DFT results

- rhombohedral FOY, C atom occupying a F lattice site: DD-RSH-CAM (remark: an unsure finite-size correction; the host's gap may be too wide) trap level E_t − E_v (+5/+3) 4.00 eV, trap depth E_c − E_t (+5/+3) 4.52 eV
- Ta_W–H_ad defect pair in a free-standing trigonal-prismatic (2H) WSe2 monolayer: rev-vdW-DF2 (remark: the same atoms are lower as another defect; such values missed their lab check) trap level E_t − E_v (0/-1) 1.75 eV, trap depth E_c − E_t (0/-1) -0.15 eV, (0/-1) transition level referenced to vacuum -3.57 eV, trap level E_t − E_v (-1/-2) 2.09 eV, trap depth E_c − E_t (-1/-2) -0.49 eV, (-1/-2) transition level referenced to vacuum -3.22 eV
- interstitial oxygen in amorphous indium gallium oxide (In:Ga = 1:5), mean over sites: DFT-r2SCAN (remark: a learned potential made the glass; not checked against measurements, and a related check on crystals missed) trap level E_t − E_v (0/-2) 0.82 eV
- nitrogen-on-oxygen substitutional defect in amorphous indium-gallium-zinc oxide (In:Ga:Zn molar ratio of 2:3:1), at an O site originally bonded to Ga at 1.85 Å, Ga at 2.02 Å, In at 2.09 Å: DFT-HSE06 (remark: a learned potential made the glass; not checked against measurements, and a related check on crystals missed; one site in one model; includes a lasting rearrangement of the glass) trap level E_t − E_v (+1/-1) 2.09 eV
- sinoite (N2OSi2), P atom occupying an O lattice site: DD-RSH-CAM (remark: a charge may not be stable; the host's gap may be too wide; this method missed its lab check) trap level E_t − E_v (+2/+1) 1.64 eV, trap depth E_c − E_t (+2/+1) 6.47 eV
- beta-N4Si3, interstitial Mn: DFT-HSE06 (remark: a lower state may be missing; less sure for a partly filled d or f shell; the host's gap may be too narrow; this method missed its lab check) trap level E_t − E_v (+2/+1) 2.80 eV, trap depth E_c − E_t (+2/+1) 2.97 eV, trap level E_t − E_v (+1/0) 4.61 eV, trap depth E_c − E_t (+1/0) 1.15 eV, trap level E_t − E_v (0/-2) 5.01 eV, trap depth E_c − E_t (0/-2) 0.76 eV
- ordered Hf0.5Zr0.5O2 (space group Pc), complex formed by a Ga atom occupying a Hf lattice site and an O vacancy, an ordered alloy, in its lowest form at each charge: DFT-r2SCAN (remark: its two charges lie on unlike sites or axes; not checked against measurements) trap level E_t − E_v (+1/-1) 2.94 eV, rate of change with pressure of E_T − E_V for the (+1/-1) level 13 meV/GPa, pressure dependence of the (+1/-1) level depth below E_C, d(E_C − E_T)/dP 0 meV/GPa
- low quartz (O2Si), complex formed by a C atom occupying an O lattice site and interstitial F, in its lowest form at each charge: DFT-r2SCAN (remark: not checked against measurements) trap level E_t − E_v (0/-1) 4.73 eV, rate of change with pressure of E_T − E_V for the (0/-1) level 8 meV/GPa, pressure dependence of the (0/-1) level depth below E_C, d(E_C − E_T)/dP 85 meV/GPa